DFT results

| Compound | Method | Surface energy [J/m²] | Clearing potential [eV] | Distance to a phase boundary [eV] |
|---|---|---|---|---|
| Ge in −3% strained Si(001) in the presence of Sb (Δμ = −0.57 eV) | r2SCAN | 0.985 | -0.983 | 0.41 |